First-principles data

orthorhombic BiTaO₄ (bismuth tantalate) (No. 36) | r2SCAN+D3 | volumetric mass density: 9.20 g/cm3 | signed distance to the hull of all other phases (positive above): 20 meV per atom [experiment: BiTaO4 (phase not stated): density = 9.149 g/cm³ (from XRD lattice parameters)]
orthorhombic HgCuSeCl (No. 55) | an independent-particle absorption spectrum (r2SCAN, shifted to HSE06's gap) | independent-particle electronic dielectric constant: 6.55 | Δn(ω→0) in the IPA: 0.372 | zero-frequency IPA refractive index n(0): 2.56 | spread of the absorption onset energy E_onset between polarisations: 0.37 eV | computed absorption onset offset E_onset − E_g: 0.35 eV